Simulation summary

Q: What does HSE06 give for Pt₈NiFe [P2/m] (remark: doubtful)?
A: The alloy formation enthalpy from the R3̄m parent compounds FePt₄ and NiPt₄ is -17.07 meV per atom.